- CoMnSe3 [R3c]: r²SCAN net spin moment 0.80 Bohr magnetons per atom
- triclinic (H₃O)Cs₃(SO₄)₂·H₂O [P1]: r²SCAN theoretical density 3.25 g/cc, formation energy with respect to competing phases 11 meV per atom, atomization energy per atom 4.01 eV per atom
- orthorhombic TiCa₂F₆ [Immm]: r²SCAN maximum local magnetic moment 1.48 μB, magnetisation μ_0M 0.20 T, E(lowest non-FM order) − E(FM) 0.0 meV per magnetic atom
- orthorhombic MoLiF₄ [C222₁]: r2SCAN+U maximum local magnetic moment 1.71 μB, magnetisation μ_0M 0.00 T, E(lowest non-FM order) − E(FM) -12.7 meV per magnetic atom
- trigonal BeSiN₂ [P-3m1]: r2SCAN+rVV10 K_0 125 GPa
- hexagonal LaKO₂ [P6₃/mmc], spin-paired calculation: r²SCAN formation energy from the elements -2.74 eV per atom
- orthorhombic CrZnO₄ [Cmcm]: r2SCAN+U average volume per atom 11.9 Å^3/atom
- triclinic Pd₃IBr₅ [P1]: HSE06+D3 net spin moment 0.00 Bohr magnetons per atom
- Cu2BeZn [P4/mmm]: r²SCAN average volume per atom 11.0 Å^3/atom
- monoclinic TaSCl₂ [C2/m]: HSE calculated energy band gap 0.35 eV
- monoclinic FeMgY₂O₆ [P2₁/c]: r2SCAN+U maximum local magnetic moment 3.33 μB, magnetisation μ_0M 0.00 T, E(lowest non-FM order) − E(FM) -4.6 meV per magnetic atom
- double perovskite TaLuSr₂O₆: r²SCAN net spin moment 0.00 Bohr magnetons per atom
- tetragonal CrRbF₄ [P4/mmm]: r²SCAN magnetisation μ_0M computed with the r²SCAN functional 0.00 T
- orthorhombic AgHSe [Ama2]: r²SCAN theoretical density 5.16 g/cc, formation energy with respect to competing phases 12 meV per atom, atomization energy per atom 2.64 eV per atom
- orthorhombic PtLa₃Si₆ [Cmcm]: r²SCAN average volume per atom 20.9 Å^3/atom
- triclinic AlLi₂F₅ [P-1]: r²SCAN net spin moment 0.00 Bohr magnetons per atom
- triclinic SiOCl₂ [P-1]: r2SCAN+D4 average volume per atom 23.9 Å^3/atom
- tetragonal IrNaGe₄ [I4/mcm], spin-paired calculation: r²SCAN theoretical density 6.89 g/cc, atomization energy per atom 4.08 eV per atom, N(E_F) 0.17 per eV per atom
- orthorhombic InSc₃ [Pmmn]: r²SCAN net spin moment 0.48 Bohr magnetons per atom [lab value: InSc3 (hexagonal, P63/mmc): saturation moment per atom 0.045 μB]
- rhombohedral Co₃TaB₂ [R-3m]: GGA-PBE theoretical density 10.77 g/cc, formation energy with respect to competing phases -41 meV per atom, atomization energy per atom 6.45 eV per atom, N(E_F) 0.33 per eV per atom
- tetragonal LaPbO₂Cl [P4/nmm]: r2SCANh net spin moment 0.00 Bohr magnetons per atom
- TlSiI3 [Pna21]: r2SCAN+rVV10 formation energy from the elements -0.33 eV per atom
- K3LuBr6 [R-3c]: r2SCAN+rVV10 formation energy from the elements -2.04 eV per atom
- rhombohedral GaLi₃H₆ [R-3]: r²SCAN formation energy from the elements -0.21 eV per atom
- rhombohedral Fe₂Y₃S₈ [R-3m]: r²SCAN (remark: the magnetic order is undecided) maximum local magnetic moment 3.58 μB, magnetisation μ_0M 0.34 T, spin polarization ratio at the Fermi energy (absolute value) 98 %, E(lowest non-FM order) − E(FM) 0.0 meV per magnetic atom
- orthorhombic NbLi₃O₄ [Pnma]: HSE calculated energy band gap 6.88 eV
- K2As3 [Fmmm]: GGA-PBE average volume per atom 33.2 Å^3/atom
- triclinic VRuNa₂O₆ [P1]: r²SCAN theoretical density 4.55 g/cc, formation energy with respect to competing phases 77 meV per atom, atomization energy per atom 4.90 eV per atom
- Rb2NiH6 [Fm-3m]: r2SCAN+rVV10 average volume per atom 15.5 Å^3/atom
- Mg3Fe9Cr4O24 [R3]: r²SCAN formation energy from the elements -2.00 eV per atom
- tetragonal SnFeYH [P4/nmm]: r²SCAN formation energy from the elements -0.44 eV per atom
- Mn(CN2)2 [P-3m1]: r2SCAN+rVV10 average volume per atom 11.2 Å^3/atom